Simulation summary

We ran rev-vdW-DF2 on a nanosheet of ordered Hf0.5Zr0.5Se2 (No. 13) (1 monolayer) and found that its computed bandgap is 0.5 eV.